{"compound": "PaSc", "space_group": "P4/mmm", "method": "r2SCAN+rVV10", "calculated band gap [eV]": 0.00}
{"compound": "Al2GeS", "space_group": "I-42d, #122", "method": "DD-r2SCANH with spin-orbit coupling", "calculated band gap [eV]": 1.97}